Computed values

[r²SCAN+U with independent particles and r²SCAN+U's gap] Fe5O6 (Cmc21): spread of the absorption onset energy E_onset between polarisations = 0.20 eV, ion-clamped dielectric constant within the independent-particle approximation (IPA) = 5.95, optical absorption coefficient α at 589 nm = 1.62 per μm, theoretical maximum solar cell efficiency for a film 30 nm thick = 1.8 %
[r2SCAN meta-GGA] Sc2MgZrB4N2 (R-3m): bulk modulus B = 188 GPa
[PET-MAD, anharmonic (SCPH), static frequency at 300 K, on a structure that the potential relaxed and DFT didn't] ordered Sc0.5Al0.5N (Pna21), temperature: 300: static frequency of the lowest-lying zone-centre optic mode at room temperature by SCPH with a machine-learning interatomic potential = 161 cm^-1
[r2SCAN meta-GGA] Fe3N (C2221): modulus of rigidity = 76 GPa, E = 197 GPa [measured: Fe3N (ε, P6322): shear modulus = 78 GPa, Young's modulus = 203 GPa]